reaction HfH(NH2)(Cp)* → HfH(Cp)* + NH2* on HfN(100) / non-spin-polarized r2SCAN+rVV10//rev-vdW-DF2 in VASP (remark: the same calculation in rev-vdW-DF2 missed its lab check; these minima needn't be the lowest) / ΔE‡_fwd relative to the local minimum adjoining the TS on the reactant side 1.312 eV / E_a,rev from the local minimum directly following the TS 0.391 eV